DFT results

Calculations on 5-atom Ti nucleus on a substrate-free MoS₂ monolayer with one S vacancy for every 16 top S sites (most stable structure located, not reacted with the substrate) with rev-vdW-DF2 (remark: the same calculation in r2SCAN+rVV10 missed its lab check; each separated part has a vacancy of its own; rests on an intact structure that is metastable against reacting with the surface; the flat form isn't level) yield a per-atom dissociation energy of the supported cluster into isolated adatoms of -1.19 eV, an energy to remove one atom from the cluster as an isolated adatom of -1.22 eV and an energy required to break up into separate 3- and 2-atom clusters on the surface of 0.16 eV.
With r²SCAN+rVV10, we obtain for a 2-atom tantalum cluster adsorbed on θ-TaN(0001) whose next N sites are all filled by NH (most stable structure found, including reactions with the surface) (remark: this method missed its lab check; it reacts with the surface, and a lower structure may well be missing; the program warned about an electronic state; the slab's magnetism may be an artefact; an idealized termination) a per-atom dissociation energy of the supported cluster into isolated adatoms of 0.23 eV, an energy per atom relative to the bulk metal of -0.67 eV and a mean adsorption energy per atom relative to free atoms (positive = exothermic) of 8.97 eV.
With DFT (PBEsol), we obtain for a 3-atom molybdenum cluster on the α-cristobalite SiO₂(101) surface functionalized with 4.9 NH₂ groups per nm² (most stable structure located, not reacted with the substrate) (remark: the same calculation in r2SCAN+rVV10 missed its lab check; may include a change of the surface itself; rests on an intact structure that is metastable against reacting with the surface; the program warned about an electronic state; the surface is metastable, as it has a lower form) a per-atom dissociation energy of the supported cluster into isolated adatoms of 2.82 eV, an energy to remove one atom from the cluster as an isolated adatom of 3.28 eV, an energy per atom relative to the bulk metal of 3.89 eV and a mean adsorption energy per atom relative to free atoms (positive = exothermic) of 3.23 eV.
With rev-vdW-DF2, we obtain for a 5-atom Bi cluster on a single sheet of h-BN (most stable structure located, not reacted with the substrate) (remark: the same calculation in r2SCAN+rVV10 missed its lab check) a per-atom dissociation energy of the supported cluster into isolated adatoms of 2.03 eV, an energy to remove one atom from the cluster as an isolated adatom of 1.46 eV, a mean adsorption energy per atom relative to free atoms (positive = exothermic) of 2.22 eV and an energy required to break up into separate 3- and 2-atom clusters on the surface of 2.14 eV.
With r²SCAN+rVV10, we obtain for a 3-atom molybdenum cluster supported on monolayer PtSe₂ in the 1T phase (most stable structure located, not reacted with the substrate) (remark: this method missed its lab check; rests on an intact structure that is metastable against reacting with the surface; a lower structure may have been missed; the flat form isn't level) a per-atom dissociation energy of the supported cluster into isolated adatoms of 1.25 eV, an energy to remove one atom from the cluster as an isolated adatom of 2.32 eV, an energy per atom relative to the bulk metal of 3.11 eV and a mean adsorption energy per atom relative to free atoms (positive = exothermic) of 2.88 eV.
Calculations on a 4-atom Mo cluster on fluorinated α-Al2O3(0001), with 15.3 bridging F per nm² (lowest form found, unreacted with the surface) with r²SCAN+rVV10 (remark: this method missed its lab check) yield a per-atom dissociation energy of the supported cluster into isolated adatoms of 1.87 eV, an energy to remove one atom from the cluster as an isolated adatom of 3.35 eV, an energy per atom relative to the bulk metal of 3.97 eV, a mean adsorption energy per atom relative to free atoms (positive = exothermic) of 2.01 eV and an energy required to break up into separate 2- and 2-atom clusters on the surface of 2.36 eV.
Calculations on a 2-atom Au cluster on monolayer 1T-HfS2 (lowest form found, unreacted with the surface) with r²SCAN+rVV10 (remark: this method missed its lab check; rests on an intact structure that is metastable against reacting with the surface) yield a per-atom dissociation energy of the supported cluster into isolated adatoms of 0.74 eV and an energy to remove one atom from the cluster as an isolated adatom of 1.48 eV.
With DFT (PBEsol), we obtain for Mo_3 adsorbed on Si(100)-(2×1) with every dimer terminated as OH–Si–Si–H and all OH ends on the same side of the row (most stable structure found, including reactions with the surface) (remark: the same calculation in r2SCAN+rVV10 missed its lab check; an atom lies within the surface; includes the cost of raising sunken adatoms to the surface; it reacts with the surface, and a lower structure may well be missing) a per-atom dissociation energy of the supported cluster into isolated adatoms of 1.00 eV.
Calculations on a 2-atom Rh cluster on chlorinated monoclinic HfO2(-111), with 2.3 terminal Cl and 6.9 bridging Cl per nm² (most stable structure found, including reactions with the surface) with DFT (PBEsol) (remark: the same calculation in r2SCAN+rVV10 missed its lab check; may include a change of the surface itself; an atom lies within the surface; it reacts with the surface, and a lower structure may well be missing) yield a per-atom dissociation energy of the supported cluster into isolated adatoms of 0.60 eV.
With r²SCAN+rVV10, we obtain for a 3-atom Ir cluster on TiN(111), with a full layer of O in the places of the next N, and H on one O in three (most stable structure located, not reacted with the substrate) (remark: this method missed its lab check; rests on an intact structure that is metastable against reacting with the surface; an idealized termination) a per-atom dissociation energy of the supported cluster into isolated adatoms of 2.38 eV, an energy to remove one atom from the cluster as an isolated adatom of 3.83 eV, an energy per atom relative to the bulk metal of 3.82 eV and a mean adsorption energy per atom relative to free atoms (positive = exothermic) of 3.75 eV.
Calculations on cobalt cluster (n = 6) on a bare ZrN(100) substrate (most stable structure located, not reacted with the substrate) with RPBE (remark: the same calculation in r2SCAN+rVV10 missed its lab check) yield a per-atom dissociation energy of the supported cluster into isolated adatoms of 0.85 eV, an energy to remove one atom from the cluster as an isolated adatom of 0.96 eV, an energy per atom relative to the bulk metal of 1.03 eV, a mean adsorption energy per atom relative to free atoms (positive = exothermic) of 3.32 eV, an energy required to break up into separate 4- and 2-atom clusters on the surface of 1.62 eV and an energy required to break up into separate 3- and 3-atom clusters on the surface of 2.31 eV.
With r²SCAN+rVV10, we obtain for Mg_5/Gr (most stable structure located, not reacted with the substrate) (remark: this method missed its lab check; a larger cell may hold a lower, longer shape) a per-atom dissociation energy of the supported cluster into isolated adatoms of 0.47 eV, an energy to remove one atom from the cluster as an isolated adatom of 0.78 eV, an energy per atom relative to the bulk metal of 1.20 eV, a mean adsorption energy per atom relative to free atoms (positive = exothermic) of 0.61 eV and an energy required to break up into separate 3- and 2-atom clusters on the surface of 1.68 eV.
With RPBE, we obtain for a 6-atom Mo cluster on bare β-Mo2N(001) (lowest form found, unreacted with the surface) (remark: the same calculation in r2SCAN+rVV10 missed its lab check) a per-atom dissociation energy of the supported cluster into isolated adatoms of 1.03 eV, an energy to remove one atom from the cluster as an isolated adatom of 1.35 eV, an energy per atom relative to the bulk metal of 1.34 eV and a mean adsorption energy per atom relative to free atoms (positive = exothermic) of 4.31 eV.
With DFT (PBEsol), we obtain for a 2-atom Ag cluster on bare InP(110) (lowest form found, unreacted with the surface) (remark: the same calculation in r2SCAN+rVV10 missed its lab check) a per-atom dissociation energy of the supported cluster into isolated adatoms of 0.50 eV, an energy to remove one atom from the cluster as an isolated adatom of 0.99 eV, an energy per atom relative to the bulk metal of 0.64 eV and a mean adsorption energy per atom relative to free atoms (positive = exothermic) of 2.45 eV.
Calculations on a 2-atom Cu cluster on bare MgO(100) (lowest form found, unreacted with the surface) with r²SCAN+rVV10 (remark: this method missed its lab check) yield a per-atom dissociation energy of the supported cluster into isolated adatoms of 0.67 eV, an energy to remove one atom from the cluster as an isolated adatom of 1.34 eV, an energy per atom relative to the bulk metal of 2.10 eV and a mean adsorption energy per atom relative to free atoms (positive = exothermic) of 2.03 eV.
Calculations on a 2-atom Mo cluster on bare AlN(10-10) (lowest form found, unreacted with the surface) with HSE06+D3(BJ)//r²SCAN+rVV10 (remark: the same calculation in r2SCAN+rVV10 missed its lab check) yield a per-atom dissociation energy of the supported cluster into isolated adatoms of 1.04 eV, an energy to remove one atom from the cluster as an isolated adatom of 2.08 eV and a mean adsorption energy per atom relative to free atoms (positive = exothermic) of 3.39 eV.
With r²SCAN+rVV10, we obtain for Au ad-cluster of 2 atoms on Ti(0001) (most stable structure located, not reacted with the substrate) (remark: this method missed its lab check; the slab's magnetism may be an artefact) a per-atom dissociation energy of the supported cluster into isolated adatoms of 0.06 eV, an energy to remove one atom from the cluster as an isolated adatom of 0.12 eV, an energy per atom relative to the bulk metal of -0.67 eV and a mean adsorption energy per atom relative to free atoms (positive = exothermic) of 4.49 eV.
With DFT (PBEsol), we obtain for Ta2 cluster adsorbed on monolayer WSe₂ (most stable structure located, not reacted with the substrate) (remark: the same calculation in r2SCAN+rVV10 missed its lab check; rests on an intact structure that is metastable against reacting with the surface; the flat form isn't level) a per-atom dissociation energy of the supported cluster into isolated adatoms of 1.56 eV, an energy to remove one atom from the cluster as an isolated adatom of 3.11 eV, an energy per atom relative to the bulk metal of 5.02 eV and a mean adsorption energy per atom relative to free atoms (positive = exothermic) of 3.91 eV.
With rev-vdW-DF2, we obtain for Ta6 cluster adsorbed on monolayer WS₂ (most stable structure located, not reacted with the substrate) (remark: the same calculation in r2SCAN+rVV10 missed its lab check; rests on an intact structure that is metastable against reacting with the surface) a per-atom dissociation energy of the supported cluster into isolated adatoms of 3.49 eV, an energy to remove one atom from the cluster as an isolated adatom of 4.96 eV, an energy per atom relative to the bulk metal of 2.52 eV, a mean adsorption energy per atom relative to free atoms (positive = exothermic) of 5.73 eV and an energy required to break up into separate 3- and 3-atom clusters on the surface of 5.68 eV.
With DFT (PBEsol), we obtain for a cluster of 2 Pt atoms on adsorbate-free tetragonal W₂N(001) isostructural with β-Mo₂N (most stable structure located, not reacted with the substrate) (remark: the same calculation in r2SCAN+rVV10 missed its lab check; rests on an intact structure that is metastable against reacting with the surface; the surface is metastable, as it has a lower form) a per-atom dissociation energy of the supported cluster into isolated adatoms of -0.66 eV, an energy to remove one atom from the cluster as an isolated adatom of -1.33 eV and an energy per atom relative to the bulk metal of 0.24 eV.
Calculations on Cu_3 on bare Ge(100)-p(2×2) with tilted (buckled) dimers (most stable structure located, not reacted with the substrate) with r²SCAN+rVV10 (remark: this method missed its lab check; an atom lies within the surface; may include a change of the surface itself) yield a per-atom dissociation energy of the supported cluster into isolated adatoms of 0.29 eV and an energy to remove one atom from the cluster as an isolated adatom of 0.09 eV.
Calculations on Mo ad-cluster of 4 atoms on W(110) (most stable structure located, not reacted with the substrate) with r²SCAN+rVV10 (remark: this method missed its lab check) yield a per-atom dissociation energy of the supported cluster into isolated adatoms of 0.28 eV, an energy to remove one atom from the cluster as an isolated adatom of 0.67 eV, an energy per atom relative to the bulk metal of 0.47 eV, a mean adsorption energy per atom relative to free atoms (positive = exothermic) of 5.52 eV and an energy required to break up into separate 2- and 2-atom clusters on the surface of 0.82 eV.
Calculations on Au ad-cluster of 2 atoms on Ru(0001) (most stable structure located, not reacted with the substrate) with RPBE (remark: the same calculation in r2SCAN+rVV10 missed its lab check) yield a per-atom dissociation energy of the supported cluster into isolated adatoms of -0.01 eV, an energy to remove one atom from the cluster as an isolated adatom of -0.01 eV, an energy per atom relative to the bulk metal of -0.29 eV and a mean adsorption energy per atom relative to free atoms (positive = exothermic) of 2.74 eV.
Calculations on a 3-atom Pt cluster on Co(0001) (lowest form found, unreacted with the surface) with r²SCAN+rVV10 (remark: this method missed its lab check; a cluster changed between flat and heaped in this method) yield a per-atom dissociation energy of the supported cluster into isolated adatoms of 0.35 eV, an energy to remove one atom from the cluster as an isolated adatom of 0.70 eV, an energy per atom relative to the bulk metal of 0.38 eV and a mean adsorption energy per atom relative to free atoms (positive = exothermic) of 5.73 eV.